First-principles data

Within DFT-r2SCAN, the (010) surface plane of triclinic TaMo5HTe8 [P-1] is found to have an E_surf of 0.3 J/m^2.